| Formula | Symmetry | Case | Method | Remark | Result |
|---|---|---|---|---|---|
| orthorhombic TaTiMn4B2 | Amm2, no. 38 | 1/1 superlattice | mBEEF | doubtful: it includes the strain energy of another functional's geometry | formation energy per atom -0.29 eV per atom |
| Sb2S2Te | - | 2D sheet, 180°-twisted bilayer, S-on-S stacking | TASK | - | ionization potential (IP) 5.92 eV |
| orthorhombic BaSrMg6Ag4 | Pmmm, no. 47 | 1/1 superlattice | v2-sregTM | - | electronic density of states near the Fermi level (within about 0.4 eV) 0.556 states/eV per atom |
| triclinic Sr2Li2BiSbTe6 | P-1, no. 2 | 2/2 superlattice | PET-OMAD-S (machine-learned potential) | - | G_VRH 15.59 GPa; Young's modulus (Voigt–Reuss–Hill average) 39.99 GPa; Hill-averaged Poisson ratio 0.283; polycrystalline longitudinal sound velocity 3.017 km s⁻¹; polycrystalline transverse sound velocity 1.661 km s⁻¹; Θ_D (elastic) 174.5 K |